Simulation summary

R-3 Mo3Te4(01-12) on P-3m1 La2O3(0001) | r2SCAN+rVV10 with HSE06 band edges (remark: this method failed a lab check: a barrier's change between two metals on one substrate) | Ec − EF at the interface 3.20 eV | EF − Ev at the interface 2.08 eV